Calculated properties

* Rh5Ni2 [I4/mmm], neutral Rh vacancy (site 2 of 3), 35-atom cell: r2SCAN mean outward displacement of first-shell atoms from the defect site -0.042 angstrom, largest displacement of a host atom 0.069 angstrom